With HSE06, we obtain for the (10-1) surface of CaYAuTe3 (P21/m) (ending in Ca over Te, from the bulk band edges) an electron affinity (EA) of 3.27 eV. Calculations on a (111) slab of BaCaCrF7 (P2/c) (terminated by 4 F, with 3 F beneath, from the bulk band edges) with HSE06 yield an electron affinity (EA) of 2.24 eV. Calculations on a (112) slab of defect chalcopyrite CdGa2Se4 (Se-terminated, with 0.5 Se (out of 2 Se) and Se beneath, from the bulk band edges) with HSE06 yield an electron affinity (EA) of 4.58 eV. With HSE06, we obtain for a (10-2) slab of Y2IrO6 (P21/c) (O-terminated, with O and Y beneath, from the bulk band edges) an electron affinity (EA) of 5.50 eV. Calculations on a (100) slab of Mn4OF6 (P42/nmc) (terminated by 2 F, with 2 Mn beneath, from the bulk band edges) with HSE06 yield an electron affinity (EA) of 1.99 eV. Calculations on a (110) slab of CaMoSiO5 (C2/c) (O-terminated, with CaSiO beneath, from the bulk band edges) with r²SCAN+U yield an electron affinity (EA) of 5.31 eV. With r²SCAN, we obtain for the (101) surface of beta-CdP2 (P43212) (ending in CdP over P, from the bulk band edges) an electron affinity (EA) of 3.64 eV. Calculations on a (110) slab of CdGeAsP (Cc) (terminated by a half-occupied layer of As, with Cd beneath, from the bulk band edges) with r²SCAN yield an electron affinity (EA) of 3.89 eV.